Calculated properties

HSE06-D3(BJ)//r²SCAN+rVV10 run on Cl-terminated Si(100)-(2×1), one Cl per surface dimer atom, reaction Cl* + Ge2H6 → H* + GeH2(GeH3)Cl, in-plane cell area 1.18 nm² (remark: not checked against measurements) finished: energy change of reaction from isolated reactants to adsorbed products = 0.02 eV, reaction energy from the separated reactants to the separated products = 0.25 eV, by-product desorption energy = 0.23 eV
RPBE//rev-vdW-DF2 run on elementary step BH₃* + Cl* → BH₂* + HCl* on Mo(321) (remark: not checked against measurements) finished: Δ_rE for separately adsorbed species = 2.08 eV
rev-vdW-DF2 run on Si₂Cl₆* → 2 SiCl₃* on Si-terminated Mo₃Si(110) (remark: not checked against measurements) finished: Δ_rE for separately adsorbed species = -2.06 eV
ωB97M-V//r²SCAN+rVV10 run on hydroxylated monoclinic HfO2(-111), with 2.3 terminal OH and 2.3 bridging OH per nm², reaction O-H* + O-Hf(MeCp)2(OMe)* → (O)2Hf(MeCp)2* + MeOH (later ligand exchange; following O-H* + Hf(MeCp)2Me(OMe) → O-Hf(MeCp)2(OMe)* + CH4; the grafted Hf is bonded to one O of the surface), 1.31 nm² cell (remark: not checked against measurements) finished: reaction energy to separated products at the most favorable site found = 1.75 eV
RPBE//rev-vdW-DF2 run on surface reaction Al(N(CH₃)₂)2F(ads) → Al(N(CH₃)₂)2(ads) + F(ads) on IrAl(110) with mixed Al/Ir termination (remark: this method puts whole depositions too far uphill) finished: Δ_rE for separately adsorbed species = 0.72 eV
r²SCAN+rVV10 run on bare (0001) face of ruthenium, reaction Ru(dmpd)2 → C14H21Ru* + H* (by C-H scission; Ru(dmpd)2 = bis(2,4-dimethylpentadienyl)ruthenium), in-plane cell area 1.01 nm² (remark: not checked against measurements) finished: reaction energy to the adsorbed products relative to the separated reactants (annealed surface) = -4.45 eV
RPBE//rev-vdW-DF2 run on elementary step WCl₅* + B* → WCl₄* + BCl* on W(110) (remark: this method puts whole depositions too far uphill) finished: Δ_rE for separately adsorbed species = -0.45 eV
r²SCAN+rVV10 run on α-cristobalite SiO₂(101) surface with a single-silanol density of 4.9 nm⁻², reaction O-SiH2(NEt2)* → O-SiH3* + EtN=CHMe (β-hydride elimination; following O-H* + SiH2(NEt2)2 → O-SiH2(NEt2)* + HNEt2; the grafted Si is bonded to one O of the surface), in-plane supercell area 1.63 nm² (remark: not checked against measurements) finished: reaction energy to the separated products = 2.17 eV, reaction energy to separated products at the most favorable site found = 2.12 eV, ΔE_rxn (adsorbed products, before desorption) = 1.40 eV, product desorption energy = 0.77 eV
optB88-vdW//rev-vdW-DF2 run on elementary step CH₂CHCCHCHCHC* + O* → CHCHCCHCHCHC* + OH* on Rh(111) (remark: not checked against measurements) finished: Δ_rE for separately adsorbed species = 0.22 eV
HSE06-D3(BJ)//r²SCAN+rVV10 run on non-crystalline Si₃N₄ with 4.3 surface NH₂ and 4.3 surface NH per square nanometer, reaction [CH3O3S]* + Hf(NMe2)4 → NMe2* + [CH3O3S]Hf(NMe2)3 (Hf(NMe2)4 = tetrakis(dimethylamido)hafnium) at a full inhibitor layer of methanesulfonic acid (bound by MeSO3H + NH2* → CH3SO3* + NH3; 3.4 per nm²), in-plane cell area 1.16 nm² (remark: not checked against measurements; its edge-sharing tetrahedra may be unusually reactive; one patch of a glass that a learned potential made; the slab has a lower form) finished: energy change of reaction from isolated reactants to adsorbed products = -1.36 eV, reaction energy from the separated reactants to the separated products = -0.43 eV
RPBE//rev-vdW-DF2 run on SiH₂F₂_ad → SiHF₂_ad + H_ad on TiSi₂(021) (C49 phase, Si termination, axes b > c > a) (remark: not checked against measurements) finished: Δ_rE for separately adsorbed species = -0.79 eV
r²SCAN+rVV10//rev-vdW-DF2 run on surface reaction CO(ads) → C(ads) + O(ads) on Ir(211) with 3.7 preadsorbed O atoms per nm², slab cell with a surface area of 1.09 nm² (remark: not checked against measurements) finished: Δ_rE for separately adsorbed species = 1.92 eV